formula	space group	case	functional	mean outward shift of the defect site's first shell of neighbours [Å]	largest shift of a host atom [Å]
ordered In<sub>0.4</sub>Ga<sub>0.6</sub>As	Cm	V<sub>In</sub>[0] defect, simulation box of 30 atoms	r2SCAN	-0.324	0.396